DFT-HSE06 predicts that Pb2Zn3S5 (space group R3m) (at 6 GPa) has an average volume per atom of 22.7 Å³ per atom.
DFT-r2SCAN gives Sr2SnS3 (space group C2/c) a harmonic mean of the directional hole effective masses of 0.899 m₀ and a relative energy E_rel (reference: Immm ordering) of 0.264 meV atom⁻¹.
DFT-HSE06 predicts that Zr4FeAl2O (space group P-3m1) (on the lattice of Ti4FeAl2O) has a density of states N(E) averaged over approximately E_F ± 0.2 eV of 0.420 states/eV per atom.
DFT-PBEsol gives V2AgO6 (space group P-1) a highest spin magnetic moment among all atomic sites of 0.401 Bohr magnetons and an optical transition energy (median) of 4.147 eV.